Calculated properties

Calculations on gaseous CH2I2 (name: diiodomethane) with ωB97X-D3(BJ) yield a Hirshfeld charge on the C atom of -0.12 e, a Hirshfeld charge on each H atom of 0.06 e and a Hirshfeld charge on each I atom of 0.00 e.
With ωB97X-D3(BJ), we obtain for gaseous HCHO (name: formaldehyde) a Hirshfeld charge on the C atom of 0.12 e, a Hirshfeld charge on the O atom of -0.23 e and a Hirshfeld charge on each H atom of 0.06 e.
With ωB97X-D3(BJ), we obtain for gaseous CHClBrI⁻ (doublet, in loosely held pieces, anion of: bromochloroiodomethane) a Hirshfeld charge on the C atom of -0.11 e, a Hirshfeld charge on the H atom of 0.04 e, a Hirshfeld charge on the Cl atom of -0.04 e, a Hirshfeld charge on the Br atom of -0.04 e, a Hirshfeld charge on the I atom of -0.84 e and a Hirshfeld spin population on the C atom of 0.67.
Calculations on gaseous CH2⁻ (doublet, anion of: methylene) with ωB97X-D3(BJ) yield a Hirshfeld charge on the C atom of -0.80 e, a Hirshfeld charge on each H atom of -0.10 e, a Hirshfeld spin population on the C atom of 0.87 and a Hirshfeld spin population on each H atom of 0.06.
Calculations on gaseous CClBr⁺ (doublet, cation of: bromochloromethylene) with ωB97X-D3(BJ) yield a Hirshfeld charge on the C atom of 0.16 e, a Hirshfeld charge on the Cl atom of 0.38 e, a Hirshfeld charge on the Br atom of 0.46 e, a Hirshfeld spin population on the C atom of 0.62, a Hirshfeld spin population on the Cl atom of 0.19 and a Hirshfeld spin population on the Br atom of 0.19.
With ωB97X-D3(BJ), we obtain for gaseous CH3Br⁻ (doublet, in loosely held pieces, anion of: bromomethane) a Hirshfeld charge on the C atom of -0.17 e, a Hirshfeld charge on each H atom of 0.02 e, a Hirshfeld charge on the Br atom of -0.90 e, a Hirshfeld spin population on the C atom of 0.84, a Hirshfeld spin population on each H atom of 0.06 and a Hirshfeld spin population on the Br atom of 0.00.
With ωB97X-D3(BJ), we obtain for gaseous COF2 (name: carbonyl fluoride) a Hirshfeld charge on the C atom of 0.32 e, a Hirshfeld charge on the O atom of -0.23 e and a Hirshfeld charge on each F atom of -0.04 e.
Calculations on gaseous CFCl2 (name: dichlorofluoromethyl radical) with ωB97X-D3(BJ) yield a Hirshfeld charge on the C atom of 0.05 e, a Hirshfeld charge on the F atom of -0.06 e, a Hirshfeld charge on each Cl atom of 0.01 e, a Hirshfeld spin population on the C atom of 0.62, a Hirshfeld spin population on the F atom of 0.10 and a Hirshfeld spin population on each Cl atom of 0.14.
Calculations on gaseous CF2⁺ (doublet, cation of: difluorocarbene) with ωB97X-D3(BJ) yield a Hirshfeld charge on the C atom of 0.60 e, a Hirshfeld charge on each F atom of 0.20 e, a Hirshfeld spin population on the C atom of 0.74 and a Hirshfeld spin population on each F atom of 0.13.
With ωB97X-D3(BJ), we obtain for gaseous C(OH)⁺ (singlet, cation of: hydroxocarbon) a Hirshfeld charge on the C atom of 0.48 e and a Hirshfeld charge on the hydroxo ligand of 0.52 e.
With ωB97X-D3(BJ), we obtain for gaseous CFClI2 (name: chlorofluorodiiodomethane) a Hirshfeld charge on the C atom of 0.02 e, a Hirshfeld charge on the F atom of -0.07 e, a Hirshfeld charge on the Cl atom of -0.01 e and a Hirshfeld charge on each I atom of 0.03 e.
With ωB97X-D3(BJ), we obtain for gaseous COBr2⁺ (doublet, in loosely held pieces, cation of: carbonyl bromide) a Hirshfeld charge on the C atom of 0.34 e, a Hirshfeld charge on the O atom of 0.06 e, a least positive Hirshfeld charge on one Br atom of 0.08 e, a most positive Hirshfeld charge on one Br atom of 0.51 e, a Hirshfeld spin population on the C atom of 0.00 and a Hirshfeld spin population on the O atom of 0.00.